First-principles data

DFT-PBEsol predicts that RuCo₂Ag (#156) has a lowest optical phonon at the zone centre (negative if imaginary) of 68.53 cm⁻¹.
PET-OMAD-S (machine-learned potential) gives MgHfAs2 (R3m) a lowest optical phonon at the zone centre (negative if imaginary) of 115.0 cm⁻¹.
DFT-PBEsol gives Y₅Ru₄Ga (#123) a lowest optical phonon at the zone centre (negative if imaginary) of 43.27 cm⁻¹.
MACE-MPA-0 (machine-learned potential) predicts that TiV4Pt5 (P4/mmm) has a lowest optical phonon at the zone centre (negative if imaginary) of 46.14 cm⁻¹.